Within r2SCAN+U, tetragonal AlVSbO6 (No. 102) is found to have an rms displacement of Al along c at 298 K of 0.053 Å, an Al RMS displacement ⊥ c at 298 K of 0.059 Å, an rms displacement of V along c at 298 K of 0.049 Å, a V RMS displacement ⊥ c at 298 K of 0.056 Å, an rms displacement of Sb along c at 298 K of 0.045 Å and a Sb RMS displacement ⊥ c at 298 K of 0.049 Å.
trigonal calcium platinum fluoride CaPtF6 (No. 163) was studied in r²SCAN, where its rms displacement of Ca along c at 298 K equals 0.106 Å, its Ca RMS displacement ⊥ c at 298 K equals 0.123 Å, its rms displacement of Pt along c at 298 K equals 0.090 Å, its Pt RMS displacement ⊥ c at 298 K equals 0.106 Å, its rms displacement of F along c at 298 K equals 0.145 Å and its F RMS displacement ⊥ c at 298 K equals 0.147 Å.